Calculated properties

With DFT (r2SCAN), we obtain for YMn8Fe4 (space group Cm) a density of 6.72 g/cm³, an energy above competing phases of 66 meV/atom, a cohesive energy of 3.71 eV/atom and a states at Fermi level of 0.72 per eV per atom.

With DFT (r2SCAN), we obtain for Sc3Mg4Al (space group P4mm) a density of 2.45 g/cm³, an energy above competing phases of 30 meV/atom, a cohesive energy of 2.95 eV/atom and a states at Fermi level of 0.59 per eV per atom.

With DFT (r2SCAN), we obtain for Sm2As4O9 (space group P-1) a density of 5.33 g/cm³ and an energy above competing phases of -4 meV/atom.

With DFT (PBEsol), we obtain for Y2TiN3 (space group Immm) a density of 5.95 g/cm³, an energy above competing phases of 137 meV/atom and a states at Fermi level of 0.25 per eV per atom.

With DFT (r2SCAN), we obtain for BaGa2As2 (space group P2/m) a density of 5.45 g/cm³, an energy above competing phases of 23 meV/atom and a cohesive energy of 3.48 eV/atom. Measurements on BaGa2As2 (phase not stated) find a density of 5.53 g/cm³ (200 K, calculated from X-ray cell).

Calculations on Mg2In5 (space group C2/c) with DFT (r2SCAN) yield a density of 6.04 g/cm³, an energy above competing phases of 47 meV/atom, a cohesive energy of 2.25 eV/atom and a states at Fermi level of 0.45 per eV per atom.

Calculations on Ca2CoSbO6 (space group P2_1/c) with r²SCAN+U yield a density of 5.12 g/cm³.

Calculations on Zr2InN (space group P6_3/mmc) with r²SCAN+rVV10 yield a density of 7.46 g/cm³, an energy above competing phases of -15 meV/atom, a cohesive energy of 6.12 eV/atom and a states at Fermi level of 0.40 per eV per atom. In experiments on it, the density is 7.53 g/cm³ (theoretical density from lattice parameters).

With DFT (r2SCAN), we obtain for Ti4SnN3 (space group P6_3/mmc) a density of 6.19 g/cm³, an energy above competing phases of 21 meV/atom, a cohesive energy of 6.09 eV/atom and a states at Fermi level of 0.50 per eV per atom.

Calculations on NdFeO3 (space group Pnma) with DFT (r2SCAN) yield a density of 6.94 g/cm³ and an energy above competing phases of -25 meV/atom. Experimentally, it has a density of 7.007 g/cm³ (perovskite, from unit-cell volume).

Calculations on La4O4Se3 (space group Amm2) with optB86b-vdW yield a density of 6.21 g/cm³ and an energy above competing phases of -38 meV/atom. Measurements on it find a density of 6.1 g/cm³ (single crystal, X-ray diffraction).

Calculations on LiRhAl2 (space group Fm-3m) with DFT (r2SCAN) yield a density of 5.06 g/cm³, an energy above competing phases of -30 meV/atom, a cohesive energy of 4.29 eV/atom and a states at Fermi level of 0.35 per eV per atom.

Calculations on TbP (space group Fm-3m) with DFT (r2SCAN) yield a density of 6.82 g/cm³, an energy above competing phases of -269 meV/atom and a states at Fermi level of 0.08 per eV per atom.

Calculations on Sr3Ga3Ge2NbO14 (space group P321) with DFT (r2SCAN) yield a density of 4.97 g/cm³, an energy above competing phases of -15 meV/atom and a cohesive energy of 5.51 eV/atom.

Calculations on Nb2Al (space group P42/mnm) with DFT (r2SCAN) yield a density of 6.89 g/cm³, an energy above competing phases of -58 meV/atom, a cohesive energy of 5.83 eV/atom and a states at Fermi level of 0.61 per eV per atom. Experimentally, it has a density of 6.9 g/cm³.

Calculations on Ni3Bi2S2 (space group I2_13) with r²SCAN+rVV10 yield a density of 8.72 g/cm³, an energy above competing phases of -21 meV/atom, a cohesive energy of 4.05 eV/atom and a states at Fermi level of 0.24 per eV per atom. In experiments on Ni3Bi2S2 (parkerite, Pmc21), the density is 8.4 g/cm³.

Calculations on VMn3P4 (space group Pm) with DFT (r2SCAN) yield a density of 5.29 g/cm³, an energy above competing phases of 10 meV/atom, a cohesive energy of 4.13 eV/atom and a states at Fermi level of 0.42 per eV per atom.

Calculations on U3Zr5N8 (space group R-3m) with DFT (r2SCAN) yield a density of 10.26 g/cm³, an energy above competing phases of 26 meV/atom, a cohesive energy of 7.00 eV/atom and a states at Fermi level of 0.54 per eV per atom.

Calculations on LuB12 (space group Fm-3m) with DFT (r2SCAN) yield a density of 4.91 g/cm³, an energy above competing phases of -28 meV/atom, a cohesive energy of 6.31 eV/atom and a states at Fermi level of 0.07 per eV per atom. As measured, it has a density of 4.87 g/cm³ (cubic, theoretical density from lattice).

With r²SCAN+rVV10, we obtain for Zn3BeO4 (space group I-42m) a density of 5.47 g/cm³, an energy above competing phases of 36 meV/atom and a cohesive energy of 4.51 eV/atom.

Calculations on Na2Zn2S3 (space group C2/c) with r²SCAN+rVV10 yield a density of 3.24 g/cm³, an energy above competing phases of 6 meV/atom and a cohesive energy of 3.24 eV/atom.

With r²SCAN+rVV10, we obtain for Sr2PbO4 (space group Pbam) a density of 6.84 g/cm³, an energy above competing phases of -39 meV/atom and a cohesive energy of 4.96 eV/atom.

Calculations on Zr54Cu (space group C2/m) (no spin) with DFT (r2SCAN) yield a density of 6.45 g/cm³, a cohesive energy of 5.61 eV/atom and a states at Fermi level of 0.842 per eV per atom.

Calculations on 3R-Lu2CCl2 with r²SCAN+rVV10 yield a density of 7.18 g/cm³, an energy above competing phases of -51 meV/atom and a cohesive energy of 5.78 eV/atom.